Relaxed structures from a DFT study of Mn on Zr's site at the prismatic ⟨a⟩ edge dislocation in Zr (P63/mmc)

They can include metastable forms and reference structures, such as a clean host or a free molecule. Learned potentials proposed many of the starting structures, and made any amorphous part.

The defect in the dipole's cell (MnZr647), relaxed in PBEsol with the first 416 atoms held:
648
Lattice="42.8226 0 0 1.4974 33.2304 0 0 0 10.2462" pbc="T T T"
Zr 25.672 1.623 0.001
Zr 22.397 1.718 0.001
Zr 38.797 1.658 0.001
Zr 19.105 1.843 0.001
Zr 42.098 1.768 0.001
Zr 2.595 1.905 0.001
Zr 5.899 1.98 0.001
Zr 9.207 1.999 0
Zr 12.515 1.992 0
Zr 15.815 1.95 0.001
Zr 27.325 4.314 0.002
Zr 30.59 4.271 0.002
Zr 33.858 4.281 0.002
Zr 37.131 4.336 0.002
Zr 24.057 4.397 0.002
Zr 40.414 4.427 0.001
Zr 20.778 4.509 0.001
Zr 0.894 4.551 0.001
Zr 17.471 4.646 0.001
Zr 4.231 4.682 0.001
Zr 7.544 4.727 0
Zr 10.853 4.735 0
Zr 14.162 4.714 0.001
Zr 28.981 7.032 0.002
Zr 32.212 7.011 0.002
Zr 35.45 7.041 0.002
Zr 25.745 7.098 0.002
Zr 38.702 7.116 0.001
Zr 22.488 7.199 0.002
Zr 41.988 7.227 0.001
Zr 19.185 7.325 0.002
Zr 2.51 7.369 0
Zr 5.886 7.537 -0.001
Zr 15.815 7.493 0.002
Zr 9.193 7.571 0
Zr 12.492 7.559 0
Zr 27.467 9.833 0.002
Zr 30.615 9.784 0.002
Zr 33.768 9.786 0.002
Zr 36.917 9.84 0.002
Zr 24.33 9.92 0.002
Zr 40.05 9.937 0.001
Zr 21.213 10.041 0.002
Zr 43.151 10.082 0
Zr 18.153 10.219 0.001
Zr 3.355 10.304 0
Zr 6.324 10.525 0
Zr 15.158 10.459 0
Zr 9.267 10.57 -0.001
Zr 12.204 10.558 0.001
Zr 22.896 12.801 0.002
Zr 41.447 12.831 0.001
Zr 1.659 13.036 0
Zr 19.847 12.976 0.001
Zr 4.687 13.236 0
Zr 16.818 13.181 0.001
Zr 7.727 13.33 0
Zr 10.751 13.344 0
Zr 13.777 13.309 0.001
Zr 21.46 15.733 0.001
Zr 18.414 15.911 0.001
Zr 3.085 15.954 0
Zr 15.351 16.044 0
Zr 6.154 16.076 0
Zr 9.221 16.135 0
Zr 12.281 16.124 0
Zr 19.999 18.65 0.001
Zr 4.565 18.797 0
Zr 16.923 18.771 0
Zr 7.654 18.88 0
Zr 10.747 18.906 0
Zr 13.839 18.861 0
Zr 18.519 21.497 0
Zr 6.061 21.604 0
Zr 12.302 21.647 0
Zr 15.416 21.59 0
Zr 9.18 21.653 0
Zr 20.145 24.205 0
Zr 4.434 24.31 0.001
Zr 17.028 24.303 0
Zr 7.579 24.374 0
Zr 10.735 24.395 0
Zr 13.888 24.37 0
Zr 2.624 26.989 0.001
Zr 18.805 26.991 0
Zr 5.873 27.066 0.001
Zr 9.109 27.109 0
Zr 12.341 27.111 0
Zr 15.57 27.069 0
Zr 20.538 29.638 0
Zr 4.163 29.723 0.001
Zr 17.263 29.738 0
Zr 7.441 29.791 0
Zr 10.717 29.817 0
Zr 13.992 29.8 0
Zr 41.984 32.232 0.001
Zr 22.217 32.285 0.001
Zr 2.478 32.367 0.001
Zr 18.929 32.405 0.001
Zr 5.774 32.464 0.001
Zr 9.064 32.509 0
Zr 12.359 32.514 0
Zr 15.648 32.483 0.001
Zr 24.01 0.812 2.562
Zr 20.722 0.927 2.562
Zr 40.465 0.885 2.563
Zr 0.959 1.019 2.562
Zr 17.437 1.04 2.562
Zr 4.252 1.104 2.562
Zr 7.548 1.144 2.562
Zr 10.858 1.146 2.562
Zr 14.158 1.115 2.562
Zr 28.945 3.427 2.563
Zr 32.221 3.416 2.563
Zr 35.497 3.45 2.563
Zr 25.674 3.481 2.563
Zr 38.778 3.525 2.563
Zr 22.4 3.577 2.563
Zr 42.074 3.641 2.563
Zr 19.111 3.702 2.562
Zr 2.565 3.772 2.562
Zr 5.868 3.815 2.562
Zr 9.192 3.811 2.562
Zr 12.52 3.81 2.562
Zr 15.829 3.793 2.562
Zr 30.59 6.118 2.563
Zr 33.822 6.127 2.563
Zr 24.126 6.227 2.563
Zr 27.36 6.154 2.563
Zr 37.06 6.177 2.563
Zr 20.871 6.325 2.563
Zr 40.314 6.259 2.563
Zr 0.78 6.364 2.562
Zr 4.149 6.444 2.561
Zr 7.514 6.436 2.561
Zr 10.855 6.436 2.562
Zr 14.204 6.439 2.563
Zr 17.565 6.43 2.563
Zr 32.183 8.837 2.564
Zr 25.886 8.916 2.563
Zr 29.029 8.854 2.564
Zr 35.339 8.866 2.564
Zr 38.481 8.937 2.563
Zr 22.765 9.011 2.563
Zr 41.598 9.038 2.562
Zr 19.672 9.122 2.563
Zr 1.852 9.156 2.561
Zr 7.788 9.242 2.561
Zr 10.742 9.245 2.56
Zr 13.693 9.245 2.559
Zr 4.849 9.253 2.56
Zr 16.643 9.253 2.563
Zr 24.39 11.719 2.563
Zr 39.957 11.738 2.563
Zr 21.299 11.835 2.563
Zr 43.042 11.869 2.562
Zr 3.256 12.031 2.561
Zr 18.245 11.991 2.562
Zr 6.252 12.135 2.561
Zr 9.245 12.12 2.561
Zr 12.247 12.128 2.562
Zr 15.234 12.129 2.562
Zr 22.905 14.56 2.562
Zr 19.847 14.716 2.562
Zr 1.649 14.751 2.562
Zr 4.686 14.91 2.562
Zr 16.806 14.877 2.562
Zr 7.721 14.977 2.562
Zr 10.741 14.984 2.562
Zr 13.764 14.97 2.562
Zr 21.44 17.472 2.562
Zr 18.396 17.64 2.562
Zr 3.083 17.668 2.562
Zr 6.146 17.778 2.561
Zr 9.209 17.829 2.561
Zr 12.265 17.821 2.561
Zr 15.333 17.754 2.562
Zr 20.008 20.408 2.561
Zr 16.929 20.532 2.562
Zr 4.534 20.555 2.562
Zr 7.631 20.631 2.562
Zr 13.832 20.615 2.561
Zr 10.731 20.654 2.562
Zr 18.584 23.295 2.561
Zr 6 23.404 2.562
Zr 12.303 23.443 2.561
Zr 15.45 23.387 2.561
Zr 9.15 23.45 2.561
Zr 20.449 26.014 2.561
Zr 4.234 26.131 2.562
Zr 17.187 26.119 2.561
Zr 7.483 26.199 2.562
Zr 10.718 26.221 2.562
Zr 13.95 26.192 2.561
Zr 2.528 28.824 2.562
Zr 18.88 28.819 2.561
Zr 5.808 28.908 2.562
Zr 15.611 28.906 2.561
Zr 9.079 28.956 2.562
Zr 12.346 28.957 2.561
Zr 23.836 31.37 2.562
Zr 20.542 31.496 2.562
Zr 43.67 31.486 2.562
Zr 4.143 31.59 2.562
Zr 17.265 31.596 2.562
Zr 7.425 31.656 2.562
Zr 10.708 31.683 2.562
Zr 13.991 31.662 2.562
Zr 25.672 1.623 5.125
Zr 22.397 1.718 5.124
Zr 38.797 1.658 5.125
Zr 19.105 1.843 5.124
Zr 42.098 1.768 5.124
Zr 2.595 1.905 5.124
Zr 5.899 1.98 5.124
Zr 9.207 1.999 5.123
Zr 12.515 1.992 5.123
Zr 15.815 1.95 5.124
Zr 27.325 4.314 5.125
Zr 30.59 4.271 5.125
Zr 33.857 4.28 5.125
Zr 37.131 4.336 5.125
Zr 24.057 4.397 5.125
Zr 40.414 4.427 5.124
Zr 20.778 4.509 5.124
Zr 0.894 4.551 5.124
Zr 17.471 4.646 5.124
Zr 4.231 4.682 5.124
Zr 7.544 4.728 5.123
Zr 10.853 4.735 5.123
Zr 14.162 4.714 5.124
Zr 28.981 7.032 5.125
Zr 32.212 7.011 5.125
Zr 35.45 7.041 5.125
Zr 25.745 7.098 5.125
Zr 38.702 7.116 5.125
Zr 22.489 7.199 5.125
Zr 41.988 7.227 5.124
Zr 19.185 7.325 5.125
Zr 2.51 7.369 5.123
Zr 5.886 7.537 5.122
Zr 15.815 7.493 5.125
Zr 9.193 7.571 5.123
Zr 12.492 7.559 5.123
Zr 27.467 9.833 5.125
Zr 30.615 9.784 5.125
Zr 33.768 9.786 5.125
Zr 36.917 9.84 5.125
Zr 24.33 9.92 5.125
Zr 40.05 9.937 5.124
Zr 21.213 10.041 5.125
Zr 43.151 10.082 5.123
Zr 18.153 10.219 5.124
Zr 3.355 10.304 5.123
Zr 6.324 10.525 5.123
Zr 15.158 10.459 5.123
Zr 9.267 10.57 5.123
Zr 12.204 10.558 5.124
Zr 22.896 12.801 5.125
Zr 41.447 12.831 5.124
Zr 1.659 13.036 5.123
Zr 19.847 12.975 5.125
Zr 4.687 13.236 5.123
Zr 16.818 13.181 5.124
Zr 7.727 13.33 5.123
Zr 10.75 13.344 5.123
Zr 13.776 13.309 5.124
Zr 21.46 15.733 5.124
Zr 18.414 15.911 5.124
Zr 3.085 15.954 5.123
Zr 15.351 16.044 5.124
Zr 6.154 16.076 5.123
Zr 9.221 16.135 5.123
Zr 12.281 16.124 5.123
Zr 19.999 18.65 5.124
Zr 4.565 18.797 5.123
Zr 16.923 18.771 5.124
Zr 7.654 18.88 5.123
Zr 10.747 18.906 5.123
Zr 13.839 18.861 5.123
Zr 18.519 21.497 5.123
Zr 6.061 21.604 5.123
Zr 12.302 21.647 5.123
Zr 15.416 21.59 5.123
Zr 9.18 21.653 5.123
Zr 20.145 24.205 5.123
Zr 4.434 24.31 5.124
Zr 17.028 24.303 5.123
Zr 7.579 24.374 5.123
Zr 10.735 24.395 5.123
Zr 13.888 24.37 5.123
Zr 2.624 26.989 5.124
Zr 18.805 26.991 5.123
Zr 5.873 27.066 5.124
Zr 9.109 27.109 5.123
Zr 12.341 27.111 5.123
Zr 15.57 27.069 5.123
Zr 20.538 29.638 5.123
Zr 4.163 29.723 5.124
Zr 17.263 29.738 5.123
Zr 7.441 29.791 5.123
Zr 10.717 29.817 5.123
Zr 13.992 29.8 5.123
Zr 41.984 32.232 5.124
Zr 22.217 32.285 5.124
Zr 2.478 32.367 5.124
Zr 18.929 32.405 5.124
Zr 5.774 32.464 5.124
Zr 9.064 32.509 5.124
Zr 12.359 32.514 5.123
Zr 15.648 32.483 5.124
Zr 24.01 0.812 7.685
Zr 20.722 0.927 7.685
Zr 40.465 0.885 7.686
Zr 0.959 1.019 7.685
Zr 17.437 1.04 7.685
Zr 4.252 1.104 7.685
Zr 7.547 1.144 7.685
Zr 10.857 1.146 7.685
Zr 14.158 1.115 7.685
Zr 28.945 3.427 7.686
Zr 32.221 3.416 7.686
Zr 35.497 3.45 7.686
Zr 25.674 3.481 7.686
Zr 38.778 3.526 7.686
Zr 22.4 3.577 7.686
Zr 42.074 3.641 7.686
Zr 19.111 3.702 7.685
Zr 2.565 3.772 7.686
Zr 5.868 3.815 7.685
Zr 9.192 3.811 7.685
Zr 12.52 3.81 7.685
Zr 15.829 3.793 7.685
Zr 30.59 6.118 7.686
Zr 33.822 6.127 7.686
Zr 24.126 6.227 7.686
Zr 27.36 6.154 7.686
Zr 37.06 6.177 7.686
Zr 20.871 6.325 7.686
Zr 40.314 6.259 7.686
Zr 0.78 6.364 7.685
Zr 4.149 6.444 7.684
Zr 7.513 6.436 7.684
Zr 10.855 6.436 7.685
Zr 14.203 6.439 7.686
Zr 17.565 6.43 7.686
Zr 32.183 8.837 7.687
Zr 25.886 8.916 7.686
Zr 29.029 8.854 7.687
Zr 35.339 8.866 7.687
Zr 38.481 8.937 7.686
Zr 22.765 9.011 7.686
Zr 41.598 9.038 7.685
Zr 19.672 9.122 7.686
Zr 1.852 9.156 7.684
Zr 7.788 9.242 7.684
Zr 10.742 9.245 7.683
Zr 13.693 9.245 7.682
Zr 4.849 9.253 7.683
Zr 16.643 9.253 7.686
Zr 24.39 11.719 7.686
Zr 39.957 11.738 7.686
Zr 21.299 11.835 7.686
Zr 43.042 11.869 7.685
Zr 3.256 12.031 7.684
Zr 18.245 11.991 7.685
Zr 6.252 12.135 7.684
Zr 9.245 12.12 7.684
Zr 12.247 12.129 7.685
Zr 15.234 12.129 7.685
Zr 22.905 14.56 7.686
Zr 19.847 14.716 7.685
Zr 1.649 14.751 7.685
Zr 4.686 14.91 7.685
Zr 16.806 14.877 7.685
Zr 7.721 14.977 7.685
Zr 10.741 14.984 7.685
Zr 13.764 14.969 7.685
Zr 21.44 17.472 7.685
Zr 18.396 17.64 7.685
Zr 3.083 17.668 7.685
Zr 6.146 17.778 7.684
Zr 9.209 17.829 7.684
Zr 12.265 17.821 7.684
Zr 15.333 17.754 7.685
Zr 20.008 20.408 7.684
Zr 16.929 20.532 7.684
Zr 4.534 20.555 7.685
Zr 7.631 20.631 7.685
Zr 13.832 20.615 7.684
Zr 10.731 20.654 7.685
Zr 18.584 23.295 7.684
Zr 6 23.404 7.685
Zr 12.303 23.443 7.684
Zr 15.45 23.387 7.684
Zr 9.15 23.45 7.684
Zr 20.449 26.014 7.684
Zr 4.234 26.131 7.685
Zr 17.187 26.119 7.684
Zr 7.483 26.199 7.685
Zr 10.719 26.221 7.684
Zr 13.95 26.192 7.684
Zr 2.528 28.824 7.685
Zr 18.88 28.819 7.685
Zr 5.808 28.908 7.685
Zr 15.611 28.906 7.684
Zr 9.079 28.956 7.684
Zr 12.346 28.957 7.685
Zr 23.836 31.37 7.685
Zr 20.542 31.496 7.685
Zr 43.67 31.486 7.686
Zr 4.143 31.59 7.685
Zr 17.265 31.596 7.685
Zr 7.425 31.656 7.685
Zr 10.708 31.683 7.685
Zr 13.991 31.662 7.685
Zr 28.949 1.559 0.001
Zr 35.514 1.583 0.002
Zr 29.078 12.617 0.001
Zr 32.174 12.57 0.004
Zr 35.276 12.605 0.006
Zr 25.98 12.692 0.001
Zr 38.375 12.69 0.004
Zr 30.652 15.418 0.003
Zr 33.69 15.392 0.009
Zr 36.76 15.451 0.009
Zr 24.508 15.575 0
Zr 39.818 15.586 0.01
Zr 42.86 15.776 0.006
Zr 35.172 18.208 0.017
Zr 29.162 18.262 0.001
Zr 32.2 18.274 0.021
Zr 38.209 18.328 0.043
Zr 41.25 18.515 0.006
Zr 21.611 21.375 -0.001
Zr 42.688 21.392 0.007
Zr 2.956 21.516 0.004
Zr 29.23 24 0.024
Zr 40.98 24.102 0.028
Zr 1.28 24.214 0.001
Zr 32.078 26.772 0.029
Zr 35.387 26.768 0.027
Zr 22.058 26.889 -0.001
Zr 42.158 26.878 0.015
Zr 30.428 29.398 0.012
Zr 37.071 29.383 0.006
Zr 43.693 29.611 0.002
Zr 28.785 32.096 -0.001
Zr 35.396 32.086 -0.001
Zr 25.497 32.184 0
Zr 36.627 21.065 0.068
Zr 37.952 23.918 0.106
Zr 33.677 21.351 0.378
Zr 30.867 22.737 2.433
Zr 29.164 19.96 2.545
Zr 33.7 25.364 2.529
Zr 28.757 28.536 2.549
Zr 27.295 0.737 2.562
Zr 30.592 0.712 2.56
Zr 33.874 0.721 2.563
Zr 37.162 0.772 2.562
Zr 27.494 11.638 2.563
Zr 30.606 11.581 2.564
Zr 33.732 11.583 2.566
Zr 36.85 11.642 2.566
Zr 32.161 14.318 2.569
Zr 29.073 14.38 2.561
Zr 35.254 14.358 2.573
Zr 25.99 14.461 2.56
Zr 38.344 14.451 2.57
Zr 41.421 14.585 2.564
Zr 30.65 17.121 2.563
Zr 33.681 17.077 2.58
Zr 27.575 17.205 2.556
Zr 36.751 17.157 2.576
Zr 24.5 17.315 2.559
Zr 39.825 17.325 2.57
Zr 42.862 17.516 2.564
Zr 35.193 19.833 2.591
Zr 32.157 19.941 2.594
Zr 26.118 20.056 2.552
Zr 38.196 20.094 2.579
Zr 23.072 20.234 2.56
Zr 41.201 20.266 2.568
Zr 1.44 20.436 2.564
Zr 27.819 22.766 2.553
Zr 35.902 22.754 2.634
Zr 39.365 22.94 2.575
Zr 24.78 22.987 2.558
Zr 21.709 23.169 2.558
Zr 42.503 23.181 2.567
Zr 2.832 23.317 2.563
Zr 27.116 25.727 2.552
Zr 30.371 25.752 2.573
Zr 37.076 25.757 2.559
Zr 23.748 25.888 2.555
Zr 40.4 25.887 2.565
Zr 43.773 26.022 2.563
Zr 32.141 28.466 2.566
Zr 35.349 28.482 2.556
Zr 25.462 28.572 2.555
Zr 38.717 28.554 2.561
Zr 22.161 28.707 2.56
Zr 42.051 28.714 2.562
Zr 30.444 31.235 2.56
Zr 33.736 31.215 2.558
Zr 37.029 31.242 2.56
Zr 27.12 31.28 2.558
Zr 40.342 31.342 2.561
Mn 33.316 22.605 2.815
Zr 32.242 23.911 4.926
Zr 30.718 21.154 5.05
Zr 33.78 21.184 5.049
Zr 37.933 23.93 5.037
Zr 32.233 1.547 5.127
Zr 28.95 1.558 5.121
Zr 35.514 1.581 5.123
Zr 29.078 12.617 5.125
Zr 32.175 12.571 5.127
Zr 35.277 12.604 5.131
Zr 25.98 12.692 5.124
Zr 38.376 12.687 5.127
Zr 30.651 15.416 5.128
Zr 33.691 15.389 5.141
Zr 36.767 15.449 5.137
Zr 27.58 15.48 5.12
Zr 24.508 15.575 5.121
Zr 39.826 15.58 5.128
Zr 42.864 15.773 5.123
Zr 26.108 18.342 5.115
Zr 29.17 18.271 5.108
Zr 32.196 18.264 5.138
Zr 38.236 18.312 5.119
Zr 23.058 18.491 5.124
Zr 41.264 18.506 5.131
Zr 1.492 18.679 5.13
Zr 36.699 21.013 5.133
Zr 27.702 21.087 5.12
Zr 24.669 21.218 5.123
Zr 21.611 21.375 5.12
Zr 42.692 21.39 5.13
Zr 2.957 21.516 5.123
Zr 26.291 23.954 5.097
Zr 29.261 24.008 5.105
Zr 23.251 24.091 5.117
Zr 40.983 24.102 5.106
Zr 1.282 24.214 5.127
Zr 32.087 26.747 5.116
Zr 35.393 26.743 5.07
Zr 38.806 26.748 5.14
Zr 25.353 26.783 5.112
Zr 28.698 26.803 5.115
Zr 22.057 26.889 5.119
Zr 42.16 26.878 5.109
Zr 27.095 29.436 5.115
Zr 30.437 29.388 5.102
Zr 33.749 29.399 5.137
Zr 37.07 29.38 5.111
Zr 23.822 29.513 5.123
Zr 40.374 29.464 5.125
Zr 43.693 29.612 5.123
Zr 28.787 32.092 5.121
Zr 32.09 32.076 5.122
Zr 35.393 32.079 5.122
Zr 38.679 32.124 5.122
Zr 25.498 32.182 5.121
Zr 35.194 18.201 5.152
Zr 39.654 21.219 5.165
Zr 35.1 23.973 5.379
Zr 30.711 22.699 7.613
Zr 27.294 0.737 7.684
Zr 30.581 0.712 7.683
Zr 33.885 0.72 7.684
Zr 37.165 0.773 7.685
Zr 27.494 11.637 7.686
Zr 30.606 11.579 7.687
Zr 33.732 11.581 7.689
Zr 36.85 11.642 7.689
Zr 32.156 14.315 7.692
Zr 29.07 14.377 7.685
Zr 35.259 14.363 7.695
Zr 38.349 14.45 7.693
Zr 25.987 14.46 7.683
Zr 41.424 14.579 7.689
Zr 30.638 17.124 7.687
Zr 33.679 17.114 7.707
Zr 27.576 17.2 7.677
Zr 36.764 17.171 7.701
Zr 24.501 17.309 7.681
Zr 39.82 17.301 7.698
Zr 42.862 17.498 7.69
Zr 29.185 19.93 7.651
Zr 32.211 19.92 7.694
Zr 35.156 19.878 7.735
Zr 26.112 20.046 7.673
Zr 38.203 19.989 7.721
Zr 23.069 20.238 7.683
Zr 41.243 20.252 7.695
Zr 1.454 20.447 7.689
Zr 36.607 22.631 7.71
Zr 27.779 22.775 7.657
Zr 24.781 22.999 7.679
Zr 39.474 23.062 7.683
Zr 21.708 23.167 7.681
Zr 42.523 23.194 7.69
Zr 2.845 23.316 7.686
Zr 37.041 25.647 7.682
Zr 27.107 25.723 7.669
Zr 30.403 25.704 7.691
Zr 33.7 25.704 7.688
Zr 23.739 25.892 7.677
Zr 40.514 25.913 7.684
Zr 43.791 26.037 7.686
Zr 28.763 28.535 7.674
Zr 32.064 28.488 7.684
Zr 35.424 28.483 7.673
Zr 25.468 28.565 7.678
Zr 38.723 28.553 7.685
Zr 22.159 28.705 7.683
Zr 42.063 28.708 7.685
Zr 30.428 31.224 7.681
Zr 33.742 31.234 7.682
Zr 37.042 31.236 7.682
Zr 27.116 31.28 7.68
Zr 40.349 31.344 7.684
Zr 33.629 22.63 7.793
Zr 32.143 24.014 10.137
Zr 35.131 24.013 10.089
Zr 32.234 1.547 10.243
Zr 27.578 15.479 10.244
Zr 26.105 18.342 10.241
Zr 23.057 18.491 10.244
Zr 1.488 18.68 10.244
Zr 27.699 21.089 10.221
Zr 30.695 21.08 10.187
Zr 24.669 21.22 10.241
Zr 39.639 21.237 10.224
Zr 26.289 23.953 10.241
Zr 23.252 24.092 10.241
Zr 38.807 26.744 10.234
Zr 25.354 26.782 10.237
Zr 28.693 26.802 10.224
Zr 27.093 29.439 10.238
Zr 33.758 29.411 10.224
Zr 23.821 29.513 10.243
Zr 40.374 29.464 10.245
Zr 32.087 32.078 10.241
Zr 38.68 32.125 10.245
